First-principles data

| Compound | Symmetry | Case | Theory | Length of the most stretched W–Si bond at 12.5% tensile strain [Å] | Length of the most stretched W–Si bond at 15% tensile strain [Å] | Length of the most stretched W–Si bond at 17.5% tensile strain [Å] | Length of the most stretched W–Si bond at 20% tensile strain [Å] | Length of the most stretched W–Si bond at 22.5% tensile strain [Å] | Length of the most stretched W–Si bond at 25% tensile strain [Å] |
|---|---|---|---|---|---|---|---|---|---|
| W5Si3 | I4/mcm | W5Si3-type structure, in tension along [100], other stresses relaxed | r2SCAN | 2.858 | 2.932 | 3.011 | 3.093 | 3.172 | 3.298 |